DFT results

Q: What does HSE06 ΔSCF on r2SCAN geometries give for the nearest metal to an H on metal at an O vacancy holding one H (charge +1) in low-density non-crystalline InGaZnO4 (mass density 4.75 g/cm³) (remark: not checked against measurements; a learned potential made the glass)?
A: The Zn 2p XPS BE shift variability between sites where the probed atom is Zn (1 SD, n = 4) is 0.26 eV.